formula; symmetry; system; theory; remark; result
a single Ag adatom on Au(111) under 1.5% of biaxial tension; -; -; transition-state theory on PBEsol with r2SCAN+rVV10's prefactor; not checked against measurements; "hop frequency per pathway in the easiest direction at 25 °C 2.9e+10 s⁻¹; hop frequency per pathway in the easiest direction at 100 °C 6.5e+10 s⁻¹"
silanol-terminated SiO2 (α-cristobalite, (101) face) with 4.9 single ≡Si–OH sites per nm²; -; "N atom (in C8H19HfN2O2; bonded to 2 C and Hf; one of 2 alike) of the adsorbed product of the step O-Hf(NEtMe)3* + AcOH → O-Hf(NEtMe)2(OAc)* + HNEtMe (earlier: Hf(NEtMe)4 binds at O-H and loses NEtMe as HNEtMe), adsorbed at an areal density of 0.61/nm²"; r2SCAN ΔSCF on r2SCAN+rVV10 geometries; "not checked against measurements; the product may have lower forms"; "N 1s binding energy shift vs. N bound to 2 C and Hf in gaseous TEMAH -0.06 eV; ΔBE_initial-state(N 1s) vs. N bonded to 2 C and Hf in Hf(NEtMe)4(g) 0.40 eV; final-state term ΔE_final of the N 1s binding-energy shift from N with 2 C and one Hf as nearest neighbours in Hf(NEtMe)4 vapour -0.46 eV"
zinc-blende InP; F-43m, No. 216; O_P-Be_In associate, charge +2, Cs symmetry, local vibrational mode: the highest of 8 found about its light atoms, shared by the defect's Be and O; RPBE at r2SCAN's lattice; -; harmonic vibrational frequency (64-site supercell, single k-point) 1000 1/cm
Y,P co-doped antipolar orthorhombic Pbca Hf0.5Zr0.5O2 with 6.25% Y and 6.25% P on the cation sites; -; zero stress, one Hf14Zr14Y2P2O64 special quasirandom structure (SQS); r2SCAN+rVV10; -; "ECN(P) 4.0; mean bond distance of P to its bonded neighbours 1.564 Å; ECN(O) 3.0; mean bond distance of O to its bonded neighbours 2.061 Å"